reaction Si3H8* → SiH3SiH2* + SiH3* on Si-terminated PtSi(011) (axes b < a < c) precovered with 6.3 Cl per nm², lateral cell area: 1.58 nm² | rev-vdW-DF2 | Si–Si distance at the transition state (breaking bond): 2.67 Å | absolute value of the transition-state imaginary frequency, frozen slab: 151 cm^-1 | Bader charge on the adsorbate in the transition state (net): 0.46 e | ZPVE correction to the forward barrier height: -0.01 eV
reaction SiH2SiH2* → 2 SiH2* on Si-terminated ZrSi2(021) (axes c < a < b) | rev-vdW-DF2 (remark: a much lower path may exist) | Si–Si distance at the transition state (breaking bond): 2.44 Å | absolute value of the transition-state imaginary frequency, frozen slab: 91 cm^-1 | Bader charge on the adsorbate in the transition state (net): -0.27 e | ZPVE correction to the forward barrier height: -0.04 eV
elementary step Si2Cl6* → 2 SiCl3* on a TaSi2(10-12) slab with Si termination and 6.5 CH3/nm² precoverage, lateral cell area: 1.53 nm² | rev-vdW-DF2 (remark: the surface itself rearranges; the barrier may be too low, as DFT didn't follow the whole path) | Si–Si distance at the transition state (breaking bond): 4.85 Å | absolute value of the transition-state imaginary frequency, frozen slab: 21 cm^-1 | Bader charge on the adsorbate in the transition state (net): -1.01 e | ZPVE correction to the forward barrier height: -0.10 eV